LiSbTe2 [P-421m]
functional: DFT-PBEsol
calculated highest occupied to lowest unoccupied eigenvalue gap: 0.000 eV

wurtzite GaAs [P63mc], (11-20) surface, 10.0 Å film
functional: Tersoff (force field)
surface formation energy: 0.9 J m-2
lab value: GaAs (F-43m): surface energy 0.87 J/m² ((110) face, fracture energy, fracture experiments)

Sn3PtSe8 [C2/m], sheet, 2 layers
functional: HSE06@PBE
IP: 6.2 eV

SnSiC2 [Cm]
functional: DFT-PBE
maximum zone-centre vibrational frequency of the computational cell: 803.0 cm⁻¹

LiAgF4 [P21/c], (001)-oriented surface, 4.0 Å film
functional: HSE06@PBE
CBM depth below vacuum: 6.2 eV

KInTe2 [I4/mcm], (101)-oriented surface, 8.3 Å film
functional: MACE-MPA-0 (machine-learned potential)
surface formation energy: 0.3 J m-2

Ti2Pd3 [Cmcm], (001)-oriented surface, 4.6 Å film
functional: DFT-PBEsol
avg. NN distance rNN: 2.514 Å
film thickness t from the outermost nuclear positions: 2.242 Å
shortest interatomic distance: 2.502 Å

Al2AsSb [Cm], (010)-oriented surface, 5.3 Å film
functional: DFT-PBEsol
surface formation energy: 0.4 J m-2

MnCoPdNi [Pmm2]
functional: DFT-PBE
N(E) within ~0.2 eV of EF: 0.790 states/eV per atom
mean Fermi velocity ⟨vF⟩: 2.872 10⁵ m/s
spin polarization near EF: -41.30 %
largest on-site spin moment: 3.311 Bohr magnetons

AcH2 (actinium dihydride) [Fm-3m], (111)-oriented surface, 10.1 Å film
functional: DFT-PBEsol
N(E) within ~0.2 eV of EF: 0.205 states/eV per atom

C14 Laves phase MgZn2, (10-10)-oriented surface, 13.4 Å film
functional: DFT-r2SCAN
workfunction: 4.0 eV

InGaSSe [P3m1], sheet, 3 layers
functional: PBE+D3(BJ)
calculated Eg: 0.9 eV